Simulation summary

According to r²SCAN+rVV10//rev-vdW-DF2, CO2* on Si-terminated HfSi(210) (cell axes b < c < a) (remark: the same calculation in rev-vdW-DF2 missed its lab check on binding energies) has an adsorption free energy in the harmonic approximation at 200 °C and 10 Pa of -0.33 eV, an adsorption free energy in the harmonic approximation at 300 °C and 10 Pa of -0.08 eV and an adsorption free energy in the harmonic approximation at 400 °C and 10 Pa of 0.16 eV.

According to r²SCAN+rVV10//rev-vdW-DF2, Al(C2H5)2(dmap) adsorbed on Al-terminated NiAl(100) (dmap: 1-dimethylamino-2-propoxide) (remark: the same calculation in rev-vdW-DF2 missed its lab check on binding energies) has an adsorption free energy in the harmonic approximation at 200 °C and 10 Pa of -0.98 eV, an adsorption free energy in the harmonic approximation at 300 °C and 10 Pa of -0.67 eV and an adsorption free energy in the harmonic approximation at 400 °C and 10 Pa of -0.36 eV.

According to r²SCAN+rVV10//rev-vdW-DF2, AlHCl2 adsorbed on the Al/Cu-terminated (001) surface of η2-CuAl, indexed with b < c < a (remark: the same calculation in rev-vdW-DF2 missed its lab check on binding energies) has an adsorption free energy in the harmonic approximation at 200 °C and 10 Pa of -0.93 eV, an adsorption free energy in the harmonic approximation at 300 °C and 10 Pa of -0.67 eV and an adsorption free energy in the harmonic approximation at 400 °C and 10 Pa of -0.42 eV.

At the RPBE//rev-vdW-DF2 level, H2O(ads) on Ni2Al3(10-11) with Al termination (remark: the same calculation in rev-vdW-DF2 missed its lab check on binding energies) shows an adsorption free energy in the harmonic approximation at 200 °C and 10 Pa of 0.66 eV, an adsorption free energy in the harmonic approximation at 300 °C and 10 Pa of 0.87 eV and an adsorption free energy in the harmonic approximation at 400 °C and 10 Pa of 1.08 eV.

According to optB88-vdW//rev-vdW-DF2, SiH3Cl on the Sc/Si-terminated ScSi(010) surface (c < a < b setting) (remark: the same calculation in rev-vdW-DF2 missed its lab check on binding energies; some starts fell apart, so it may be short-lived) has an adsorption free energy in the harmonic approximation at 200 °C and 10 Pa of -0.08 eV, an adsorption free energy in the harmonic approximation at 300 °C and 10 Pa of 0.17 eV and an adsorption free energy in the harmonic approximation at 400 °C and 10 Pa of 0.42 eV.

According to r²SCAN+rVV10//rev-vdW-DF2, SiCl3OCH3 adsorbed on a Si-terminated ZrSi2(021) slab (axes c < a < b) (remark: the same calculation in rev-vdW-DF2 missed its lab check on binding energies; an adsorbed state has a lower form, perhaps behind a barrier) has an adsorption free energy in the harmonic approximation at 200 °C and 10 Pa of 0.82 eV, an adsorption free energy in the harmonic approximation at 300 °C and 10 Pa of 1.07 eV and an adsorption free energy in the harmonic approximation at 400 °C and 10 Pa of 1.33 eV.

According to optB88-vdW//rev-vdW-DF2, Al(Me-amd)(CH3)2 on nickel (111) (Me-amd: N,N'-dimethylacetamidinate) (remark: the same calculation in rev-vdW-DF2 missed its lab check on binding energies) has an adsorption free energy in the harmonic approximation at 300 °C and 10 Pa of 0.07 eV.

According to optB88-vdW//rev-vdW-DF2, AlCpCl2 adsorbed on Al/Ru-terminated RuAl(110) (remark: the same calculation in rev-vdW-DF2 missed its lab check on binding energies; an adsorbate's ring lies on the surface, and has nearly left its metal) has an adsorption free energy in the harmonic approximation at 200 °C and 10 Pa of -1.87 eV, an adsorption free energy in the harmonic approximation at 300 °C and 10 Pa of -1.57 eV and an adsorption free energy in the harmonic approximation at 400 °C and 10 Pa of -1.27 eV.